DFT-PBEsol gives BaTiO$_3$ (perovskite, 8 f.u. cell, 4 Bi in place of Ba, 4 Sc in place of Ti) (SQS (one configuration), zero-stress relaxation, space group Cc) (remark: not checked against measurements) a minimum Γ-point optical phonon wavenumber (40-atom cell, without LO/TO splitting) of 50 cm-1 and a highest zone-centre optical phonon frequency in the 40-atom cell without LO-TO splitting of 795 cm-1. HISS predicts that a V_N–F complex near the Si(001)/Si$_3$N$_4$ interface (in the amorphous Si$_3$N$_4$, 3.7 Å away from interface 1) (remark: one site in one model; not checked against measurements) has a dissociation energy for release of a free F atom, defect charge q = +1 in both initial and final states of 4.12 eV, a dissociation energy for release of a free F atom, defect charge q = 0 in both initial and final states of 5.40 eV, an E$_b$ vs. free F atom (E$_F$ = E$_V$ of Si, positive if bound) of 5.40 eV, a binding energy relative to an isolated F atom with the Fermi level at Si midgap (positive = bound) of 5.31 eV and a fluorine binding energy referenced to the free atom for a Fermi level at the silicon conduction band edge (positive when bound) of 4.98 eV. rev-vdW-DF2 gives the band of the symmetric Si-Cl stretch of Cl bonded to Si (mixed with the skeletal bend at SiH bonded to two Cl and N; one mode per cell) at the reacting site after the step N-H* + SiHCl3 → N-SiHCl2* + HCl on β-Si$_3$N$_4$(0001) with 6.0 NH$_2$/nm² and 6.0 NH/nm² (cell area 1.5 nm²) (remark: not checked against measurements; the product may have lower forms; less sure, as it couples to atoms that were held) an infrared band strength per cell for out-of-plane polarisation of 15 km/mol. a collision-limit estimate on CCSD(T)//PBE0-D3(BJ) with Lindemann falloff predicts that the gas-phase reaction NiO → Ni + O (remark: not checked against measurements; a large T1 diagnostic; the program warned about an electronic state; a ground state's spin is unsure) has a lg(k$_{upper}$ / s⁻¹) at 300 °C, 100 Pa of N$_2$ of -28.1. DFT-r2SCAN predicts that one impact of a neutral 25 eV Ar atom on hydroxylated monoclinic HfO2(-111), with 2.3 terminal OH and 2.3 bridging OH per nm², after adding 3.1 HF per nm² (incident along the surface normal, aim point 0.1 Å from the topmost Hf, trajectory 0.69 Å from F (0.3 Å above the top) and 0.10 Å from Hf (1.6 Å below the top), T = 0 K, at peak force on the projectile) (remark: not checked against measurements; one trajectory, not a mean) has a PE vs. resting slab + distant projectile of 7.57 eV. DFT-r2SCAN gives Mg on Ga's site next to Sc on Ga's site in wurtzite GaN in P63mc (charge -1, atom: N with 2 Ga at 1.90 Å, 1 Mg at 2.03 Å and 1 Sc at 2.03 Å, 2.0 Å from the defect) a ground-state q$_{Bader}$(N) of -1.77 e and a defect-induced change in the Bader charge on nitrogen of -0.16 e. HSE06 on r²SCAN geometries predicts that an In atom (bonded to 6 O; 3.58 Å from the defect) at interstitial H (charge -1; as a hydroxyl; nearest metals Zn at 2.4 Å, In at 2.6 Å, Ga at 2.6 Å, In at 2.7 Å and In at 2.9 Å) in amorphous In-Ga-Zn oxide (In:Ga:Zn = 3:1:1) (remark: such values missed their lab check, which had only other elements; a learned potential made the glass; metals trap two of the electrons, and in HSE06 such forms are almost never as stable as charge +1; includes a lasting rearrangement of the glass) has a C_Q(¹¹⁵In) of -209 MHz. HSE06 on r²SCAN geometries predicts that InSb (space group F-43m) doped with 9.0×10²⁰ cm⁻³ Si occupying 6.25% of the In sublattice (periodic dopant array, charge state q = 0, cell fixed to the undoped r2SCAN+rVV10 lattice, no SOC) (remark: not checked against measurements) has a number of delocalised electrons contributed per dopant of 1 and a computed forbidden energy gap of the dopant-free host of 0.315 eV. HSE06 on r²SCAN+rVV10 geometries gives 2H-WS2 (P63/mmc) with Sb on 6.25% of the S sites (2.3×10²¹ cm⁻³) (bulk layered crystal, periodic array of neutral dopants, at the undoped r2SCAN+rVV10 lattice, no spin-orbit coupling) (remark: not checked against measurements; unreliable, as the coarse k-mesh may polarize the carriers falsely; its carriers are neither clearly free nor bound) a difference in valence band edge energy between spin channels (minority minus majority) of 0.034 eV and an exchange splitting of the conduction band minimum (minority minus majority spin) of 0.017 eV. DFT-r2SCAN predicts that Hf$_{0.5}$Zr$_{0.5}$O$_2$ with the monoclinic P21/c structure, Sc acceptors on 12.5% of the cation sublattice, O-site vacancies (3.12%) providing charge compensation (epitaxially strained to the (001) plane of the polar phase at -2% biaxial strain, in its own lowest-energy orientation, single Hf$_{14}$Zr$_{14}$Sc$_4$O$_{62}$ SQS) (remark: not checked against measurements; the polar phase is strongly distorted) has an energy difference from the polar Pca2_1 film, E − E$_{film}$(Pca2_1) of -28.9 meV per formula unit. HSE06 on r²SCAN geometries predicts that an O atom (bonded to 3 Ga; 2.96 Å from the defect) at an O vacancy holding one H (charge +1; as H on metal; the missing O was bonded to 1 In and 2 Ga; nearest metals Ga at 1.7 Å, In at 2.2 Å, Ga at 2.4 Å, In at 3.2 Å and Ga at 3.6 Å) in amorphous ternary oxide containing indium and gallium in a mole ratio of 1 to 2 (remark: such values missed their lab check; a learned potential made the glass) has a ¹⁷O C_Q of 5.62 MHz. r²SCAN on r²SCAN+rVV10 geometries predicts that a surface W atom (bonded to O and 10 W, and to O of the adsorbate; 1.2 Å below the adsorbate-free surface's top heavy atom) beside the adsorbed product of the step H2O → OH* + H* (H2O dissociates at a bond to H) on O-covered W(110) (0.50 ML, threefold sites, 2×1) (surface coverage 0.88 nm⁻²) (remark: the product may have lower forms) has a Bader atomic charge q(W) in the electronic ground state of 0.65 e and a net Bader charge of the core-ionized tungsten atom, core-hole charge included of 0.10 e. r²SCAN+rVV10 predicts that C$_2$H$_6$ adsorbed on fluorinated bixbyite Y$_2$O$_3$(111) with 3.1 bridging F per nm² (molecular adsorption, coverage 0.52 nm⁻²) has a surface deformation energy of 0.01 eV, an adsorbate preparation energy of 0.01 eV, an interaction energy of the deformed adsorbate and surface of -0.49 eV and a change in nonlocal dispersion energy on adsorption of -0.22 eV. r²SCAN on r²SCAN+rVV10 geometries gives MoTe$_2$ (2H polytype, P63/mmc) containing 2.6×10²⁰ O atoms per cm³ on 1% of its Te lattice sites (layered bulk crystal, periodic neutral dopants, pristine r2SCAN+rVV10 cell, no SOC) (remark: not checked against measurements) a number of free carriers per dopant atom in the host bands of 0.00. RPBE//rev-vdW-DF2 gives the reaction Al(C2H5)2(acac)* → Al(C2H5)2* + acac* on Al-terminated NiAl(100) (acac: acetylacetonate) (remark: only an estimate, as no saddle converged) an activation energy from the adsorbed reactant of 0.70 eV and an E$_{TS}$ relative to the gas-phase reactant of -0.42 eV. PW6B95-D3(BJ)//ωB97X-D3(BJ) gives the product complex of the gas-phase ligand exchange Hf(N(CH3)2)3Cp + Si2H6 → HfH(N(CH3)2)2Cp + CH3N(CH3)SiH2SiH3 (singlet spin state) (remark: not checked against measurements) a ΔH(298 K) relative to separated reactants of -0.7 kJ mol⁻¹.